DFT-PBEsol predicts that a (001)-oriented Cr2Rh5 surface (C2/c, monoclinic) (film 6.7 angstroms in thickness) has a net magnetic moment μ of 0.3 μB per atom.

r2SCAN+rVV10 gives a (0001)-oriented Ni3Cu2Al surface (P-3m1, trigonal) (film 18.5 angstroms in thickness) a calculated bandgap of 0.0 eV.